formula & space group & system & experiment & method & remark & calculated bandgap energy [eV] \\
\hline
InAl7N8 & P4/mmm & - & - & GGA-PBE & - & 2.3 \\
willemite-II silicon nitride & - & pressure: 20 GPa & Si3N4 (amorphous) at ambient pressure: band gap 5.0 eV (approximate value) & HSE06@PBE & - & 5.7 \\
3C-germanium carbide & - & +1% biaxial strain parallel to (001) & - & GW (G0W0 from PBE) & - & 2.1 \\
tetragonal NiPtCo$_{2}$Fe$_{2}$ & P4mm, #99 & +3.6% biaxial strain parallel to (001) & - & SCAN & - & 0.0 \\
orthorhombic NiWSi & Amm2, #38 & - & - & GGA-PBE & - & 0.0 \\
tetragonal LiF (lithium fluoride) & I4/mmm, #139 & - & LiF (NaCl structure, Fm-3m): band gap 13.6 eV & HSE06@PBE & - & 9.6 \\
Cu2CdWO4 & I4mm & - & - & LDA & - & 0.4 \\
corundum-type indium sulfide & - & +1.6% biaxial strain parallel to (0001) & unstrained In2S3 (I41/amd): band gap 2.1 eV & BLYP & - & 0.0 \\
trigonal Sn$_{3}$BrI$_{5}$ & P3m1, #156 & - & - & r²SCAN+rVV10 & - & 1.9 \\
rock salt yttrium monoselenide & - & pressure: 3 GPa & YSe (Fm-3m) at ambient pressure: band gap 0 eV (a metal, no gap) & GGA-PBEsol & - & 0.0 \\
Mo3ReS8 & Pmm2 & +1% uniaxial strain along [100] & - & GFN1-xTB (tight binding) & - & 0.0 \\
rhombohedral NiPtAg$_{4}$Li$_{2}$ & R$\bar{3}$m, #166 & - & - & GGA-PBE & - & 0.0 \\
monoclinic AlIn$_{2}$N$_{2}$As & Pm, #6 & +1.6% biaxial strain in (010), no Poisson relaxation & - & GGA-PBEsol & - & 0.0 \\
hexagonal NbCrS$_{4}$ & P$\bar{6}$m2, #187 & -0.5% biaxial strain parallel to (0001) & - & revTPSS & doubtful & 0.0 \\
trigonal In$_{4}$Li$_{5}$ & P$\bar{3}$m1, #164 & uniaxial [11$\bar{2}$0] strain of +1.6% & - & r²SCAN & - & 0.0 \\
trigonal ordered Cd$_{0.5}$Zn$_{0.5}$S & P3m1, #156 & - & - & GLLB-SC & - & 2.7 \\
rhombohedral ZnPbTe$_{2}$ & R$\bar{3}$m, #166 & pressure: 1 GPa & - & GGA-PBE & - & 0.0 \\
rhombohedral bismuth ferrite & - & +0.75% biaxial strain parallel to (0001) & - & GGA-PBEsol & - & 0.8 \\
ordered MoS$_{1.5}$Te$_{0.5}$ & - & two-dimensional structure, biaxially strained in plane by -3% & - & r²SCAN & - & 1.3 \\
orthorhombic Ti$_{2}$LaKO$_{6}$ & Amm2, #38 & pressure: 8 GPa & - & GGA-PBEsol & - & 1.9 \\
tetragonal In$_{3}$PSb$_{2}$ & I$\bar{4}$m2, #119 & - & - & rSCAN & - & 0.0 \\
TaReS2Te2 & P-6m2 & - & - & r²SCAN & - & 0.0 \\
MnTiO2Br2 & Pmm2 & +2% uniaxial strain along [100], other dimensions held & - & LDA & - & 0.0 \\
orthorhombic SnTiPb$_{2}$O$_{6}$ & Amm2, #38 & - & - & r²SCAN & - & 2.7 \\
trigonal ordered Ga$_{0.5}$In$_{0.25}$Al$_{0.25}$P & P3m1, #156 & - & - & LDA & - & 0.9 \\
rhombohedral ordered Si$_{0.5}$Ge$_{0.5}$ & R$\bar{3}$m, #166 & - & Si0.5Ge0.5 (alloy, amorphous): optical gap 1.43 eV (film, hydrogenated a-Si,Ge:H, about 50 at.% Ge, magnetron sputtered, Tauc plot) & HSE03 & - & 0.9 \\
trigonal WNbS$_{2}$Se$_{2}$ & P3m1, #156 & +3% biaxial strain parallel to (0001) & - & r²SCAN & - & 0.0 \\
GeSb2Te4 & I-4m2 & at 0.5 GPa & - & HSE & - & 0.0 \\
β-cesium lead iodide & - & - & - & PBE0@PBE & - & 2.8 \\
trigonal ordered PbSi$_{0.5}$Ge$_{0.5}$N$_{2}$ & P3m1, #156 & +2% biaxial strain parallel to (0001) & - & PBE+D3(BJ) & - & 0.5 \\
cubic SnNi$_{4}$Lu & F$\bar{4}$3m, #216 & -0.5% biaxial strain parallel to (001) & - & GGA-PBEsol & - & 0.0 \\
cubic GaN (gallium nitride) & Fm$\bar{3}$m, #225 & in the unit cell of ScN & unstrained GaN (hexagonal): band gap 3.4 eV (298 K, direct, approximate) & GGA-PBEsol & - & 0.0 \\